DFT results

At the DFT-PBE level, CrAu3 (Pm-3m) shows a magnetization M of 1.13 μB per atom.
At the DFT-r2SCAN level, Na2GeRuO6 (P1) shows a magnetization M of 0.00 μB per atom.
According to DFT-r2SCAN, KBiF4 (I41/amd, #141) has a V/N of 16.2 Å^3/atom.
At the r2SCAN+rVV10 level, Ce$_3$Cu$_3$Sb$_4$ (I$\bar{4}$3d) shows a calculated minimum direct band gap of 0.31 eV.
According to DFT-PBE, Sr2As2Te (I4/mmm) has a theoretical density of 5.14 g cm⁻³, a formation energy ΔE$_{cp}$ relative to the most competing phases of 122 meV atom⁻¹, an E$_{coh}$ of 3.36 eV per atom and a DOS at the Fermi level of 0.31 per eV per atom.
According to DFT-r2SCAN, Cs$_2$HfF$_6$ (P$\bar{3}$m1) has an E$_f$ of -3.74 eV per atom.
According to DFT-r2SCAN, Li$_2$CaBeN$_2$ (R$\bar{3}$m) has a V/N of 11.3 Å^3/atom.
According to DFT-r2SCAN, KYbLuF6 (P-6) has an E$_f$ of -3.98 eV per atom.
According to r2SCAN+U, Fe$_4$GaMoO$_8$ (Cm) has a calculated minimum direct band gap of 0.99 eV.
Experiment gives ScBO3 (calcite type, R-3c) a density of 3.45 g/cm³. According to DFT-r2SCAN, ScBO$_3$ (R32) has a theoretical density of 3.38 g cm⁻³ and an E$_{coh}$ of 6.95 eV per atom.
At the r2SCAN+U level, PbVF$_6$ (Fm$\bar{3}$m) shows a V/N of 19.8 Å^3/atom.
According to DFT-r2SCAN, BiMnRuO$_6$ (P$\bar{3}$1c) has a highest magnetic moment on any atom of 2.44 μ_B, a μ$_{0M}$ of 0.00 T and a min(E$_{non}$-FM) − E$_{FM}$ of -92 meV per magnetic atom.
At the DFT-r2SCAN level, TlZrF$_6$ (Fm$\bar{3}$m) shows a highest magnetic moment on any atom of 0.25 μ_B, a μ$_{0M}$ of 0.00 T and a min(E$_{non}$-FM) − E$_{FM}$ of -27.3 meV per magnetic atom.
At the DFT-PBE level, MnGa$_3$O$_6$ (P$\bar{1}$) shows a V/N of 11.2 Å^3/atom.
At the DFT-r2SCAN level, Th$_2$Rh$_9$B$_6$ (P6/mmm) shows a calculated band gap of 0.00 eV.
According to r2SCAN+rVV10, Os$_2$Al$_3$ (I4/mmm) has a magnetization M of 0.00 μB per atom.
According to r2SCAN+U, Li$_4$Co$_3$CrO$_8$ (R$\bar{3}$m) has a theoretical density of 4.90 g cm⁻³ and a formation energy ΔE$_{cp}$ relative to the most competing phases of 5 meV atom⁻¹.
According to DFT-PBE, PdCl$_2$ (Im$\bar{3}$m) has a magnetization M of 0.00 μB per atom.
According to r2SCAN+U, LiVO(AsO$_4$) (Cmme) has a theoretical density of 3.73 g cm⁻³ and a formation energy ΔE$_{cp}$ relative to the most competing phases of 45 meV atom⁻¹.
According to DFT-PBE, Gd$_2$MgAu$_3$ (P$\bar{3}$m1) has an E$_f$ of -0.78 eV per atom.
According to DFT-HSE06, RbAuS$_2$ (P4/mbm) has a calculated minimum direct band gap of 2.57 eV.
According to DFT-r2SCAN, TiPd2 (I4/mmm) has a V/N of 15.2 Å^3/atom.
According to r2SCAN+rVV10, EuPd$_2$Bi$_2$ (P4/nmm) has a magnetization M of 0.00 μB per atom.
At the DFT-HSE06 level, La2TaSbO8 (Cm) shows a calculated band gap of 4.97 eV.
At the DFT-r2SCAN level, LuBiO$_2$Cl$_2$ (P4mm) shows a V/N of 17.4 Å^3/atom.
At the DFT-r2SCAN level, NaMoOF$_2$ (Imma) shows a theoretical density of 4.48 g cm⁻³, a formation energy ΔE$_{cp}$ relative to the most competing phases of 321 meV atom⁻¹ and an E$_{coh}$ of 4.49 eV per atom.
At the DFT-r2SCAN level, RbNiCl$_3$ (P6$_3$/mmc) shows an E$_f$ of -1.58 eV per atom.
At the DFT-r2SCAN level, Ti$_4$IrPtB$_2$ (I4/mcm) shows an E$_f$ of -0.83 eV per atom.
According to DFT-r2SCAN, Mn3BiSb2 (Cmcm) has an E$_f$ of -0.17 eV per atom.
At the r2SCAN+rVV10 level, RbMn2TcN4 (I-42m) shows a highest magnetic moment on any atom of 3.78 μ_B, a μ$_{0M}$ of 0.00 T, a spin polarization ratio at the Fermi energy (absolute value) of 0.0 % and a min(E$_{non}$-FM) − E$_{FM}$ of -140 meV per magnetic atom.
According to DFT-PBEsol, La4C2Cl5 (Immm) has a V/N of 24.0 Å^3/atom.
According to DFT-PBE, FeCr$_2$Te$_4$ (C2/m) has a magnetization M of 0.00 μB per atom.